[r2SCAN meta-GGA] amorphous InGaZnO4 of low density (5.24 g/cm³), O atom (bonded to 1 In, 1 Ga and 1 Zn at 1.83 to 2.12 Å), defect-free, quenched sample 5 (remark: such values missed their lab check; a learned potential made the glass): ¹⁷O QCC (C_Q) = 5.68 MHz, quadrupolar asymmetry parameter η_Q = 0.59